DFT results

Task: estimate the DFT (r2SCAN) result for interstitial O (O_i) diffusion in cubic TiN (space group Fm-3m) (at the highest saddle for diffusion in three dimensions, O next to 1 N and 3 Ti).
Answer: d_min(O-N) 1.67 Å, d_min(O-Ti) 1.92 Å, separation of the oxygen atom from the closest ideal O-neighboring nitrogen lattice site 1.11 Å and oxygen hopping distance 1.08 Å

Task: estimate the DFT (r2SCAN) result for O migration by the interstitial mechanism in TiAlN2 (space group I41/amd) (at rest O takes a site of N and pushes that atom out, at the highest saddle for diffusion in three dimensions, O next to 1 N and 1 Al, host N displaced off the lattice sites).
Answer: d_min(O-N) 1.40 Å, d_min(O-Al) 1.79 Å, off-centre distance of oxygen from the closest ideal nitrogen site (vacated) 0.78 Å and oxygen hopping distance 0.98 Å